Computed values

| Formula | System | Method | Remark | Result |
|---|---|---|---|---|
| near-interface Si vacancy at SiO2 on Si(001) (model 3) | 3.3 Å into the Si from interface 2, at a site bonded to 4 Si | HSE06 | one site in one model; a nearby site is lower; a lower state of another sort isn't counted; the defect moves or rebonds away from this site; includes a wider rearrangement of the stack; this method missed its lab check | effective correlation energy U (charge -1) -0.61 eV |
| B1 MgO | Vac_Mg center, charge-state-specific ground-state geometry | HSE06 | not checked against measurements | change in formation energy at a hydrostatic volume change of -1.5% (charge -2, Fermi level at the valence band top) 70 meV; change in formation energy at a hydrostatic volume change of +1.5% (charge -2, Fermi level at the valence band top) -74 meV; change in formation energy at -2% biaxial strain in the (001) plane in the most favourable orientation (charge -2, Fermi level at the valence band top) -11 meV; change in formation energy at +2% biaxial strain in the (001) plane in the most favourable orientation (charge -2, Fermi level at the valence band top) -223 meV; change in formation energy at -1% strain under uniaxial stress along [110] in the most favourable orientation (charge -2, Fermi level at the valence band top) -38 meV; change in formation energy at +1% strain under uniaxial stress along [110] in the most favourable orientation (charge -2, Fermi level at the valence band top) -126 meV |
| a shorted capacitor of wurtzite Al0.67Sc0.33N (0001) between Ti-ended TiN(111) electrodes | 8 cation planes thick, ordered alloy with zigzag chains of the rarer cation, rock-salt TiN strained to fit the film, abrupt single-domain model, with 1 N added for each outermost cation at its top interface, polarized toward the top interface, planes counted from the interface that the polarization points away from | r2SCAN+rVV10 | not checked against measurements; the electrode is strained by up to 5.6% | mean cation Bader charge in cation plane 1 2.15 e; mean cation Bader charge in cation plane 2 2.23 e; mean cation Bader charge in cation plane 3 2.23 e; mean cation Bader charge in cation plane 4 2.22 e; mean cation Bader charge in cation plane 5 2.22 e; mean cation Bader charge in cation plane 6 2.23 e |
| O vacancy holding one H in amorphous In-Zn oxide (In:Zn = 2:1) | per-site values, averaged | r2SCAN + transition-state theory | a learned potential made the glass; not checked against measurements; in r2SCAN it would probably ionise first at some sites | log10 of the lowest-barrier hop's rate per second (charge +1, H moves among the metals, at 100 °C) -2.5; log10 of the lowest-barrier hop's rate per second (charge +1, H moves among the metals, at 250 °C) 2.1; log10 of the lowest-barrier hop's rate per second (charge +1, H moves among the metals, at 400 °C) 4.6 |
| unsupported 6-cation-layer HfO2 (100) slab cleaved from the monoclinic P21/c phase | uncovered surfaces, 2×1 periodic cell | r2SCAN on r2SCAN+rVV10 geometries | not checked against measurements | surface energy (mean of both faces) 2.0 J/m2; energy relative to the bulk monoclinic (P21/c) phase 556.1 meV per cation; magnitude of the difference between its faces' vacuum levels 0.00 eV |
| hydroxylated ZrO2(-111) in the monoclinic phase, with 4.5 bridging OH/nm² | bis(ethylcyclopentadienyl)ruthenium adsorbed on a full inhibitor layer of trimethoxy(propyl)silane (bound by Si(nPr)(OMe)3 + H* → SiC5H13O2* + CH4O; 2.3 per nm²), slab cell with a surface area of 1.33 nm² | r2SCAN+rVV10 | not checked against measurements; includes a rearrangement of the surface | molecular adsorption energy (negative if bound) -0.69 eV |
| isolated neutral Mo–Te atom pair | energies in the center-of-mass system, collision at zero impact parameter, lowest state found | scalar-relativistic PBE0 | not checked against measurements | distance of closest approach (at 1 eV) 2.010 Å; distance of closest approach (at 3 eV) 1.924 Å; distance of closest approach (at 10 eV) 1.752 Å; distance of closest approach (at 30 eV) 1.531 Å; distance of closest approach (at 100 eV) 1.235 Å; distance of closest approach (at 300 eV) 0.962 Å |
| gas-phase dissociative electron attachment e⁻ + Li(dmae) → Li + dmae⁻ | dmae: 2-dimethylaminoethoxo | B2GP-PLYP-D3(BJ)//ωB97X-D3(BJ) | not checked against measurements | thermochemical threshold energy at 0 K 2.51 eV |